orthorhombic TaCsS3 (space group Pna21) was studied in DFT-r2SCAN, where its crystal density equals 4.47 g/cm^3 and its crystal binding energy relative to isolated atoms equals 4.87 eV/atom.
Tl2Hg3Se4 (space group P2/c) was studied in r²SCAN+rVV10, where its shear modulus equals 11.1 GPa and its Young's modulus equals 30 GPa.
Within DFT-PBE, tetragonal GaZr (space group I41/amd) is found to have a shear modulus of 74 GPa and a Young's modulus of 183 GPa.
monoclinic AuLiI4 (space group P21/m) was studied in r²SCAN+D4, where its formation energy equals -0.35 eV/atom.
hexagonal Al2ZnCa2N4 (space group P63/mmc) was studied in DFT-r2SCAN, where its crystal density equals 3.75 g/cm^3, its decomposition energy (negative if stable) equals 191 meV per atom and its crystal binding energy relative to isolated atoms equals 4.57 eV/atom.
RbGaSe2 (space group I-42d) (start: r²SCAN) was studied in G0W0 from r²SCAN, where its lowest direct QP gap from one-shot GW starting from r2SCAN equals 3.21 eV and its r2SCAN-based G0W0 direct–fundamental gap difference equals 0.00 eV.
Within DFT-HSE06, tetragonal Lu3O4Cl (space group P4/mmm) is found to have a total magnetic moment per atom of 0.00 μ_B/atom.
SrMgAsF (space group P4/nmm) was studied in DD-r²SCANH with spin-orbit coupling, where its excess of the smallest direct bandgap over the fundamental bandgap at the DD-r2SCANH level equals 0.00 eV.
Within r²SCAN+U, tetragonal FeNaO2 (space group I-4m2) is found to have a formation energy of -1.71 eV/atom. Experimentally, Na2Fe2O4 (phase not stated) has a formation enthalpy of -1330.5 kJ/mol, or -1.7237 eV/atom (298 K).
rhombohedral Co2CuO3 (space group R-3m) was studied in r²SCAN+U, where its volume equals 10.6 Å3/atom.
orthorhombic inverse perovskite Ca3GeO (space group Pnma) was studied in DFT-r2SCAN, where its total magnetic moment per atom equals 0.00 μ_B/atom.
monoclinic FeRb3O3 (space group C2/m) was studied in r²SCAN+rVV10, where its maximum atomic magnetic moment μ_max equals 3.51 Bohr magnetons, its magnetization equals 0.00 T and its lowest energy among non-FM spin configurations, referenced to FM equals -91 meV per magnetic atom.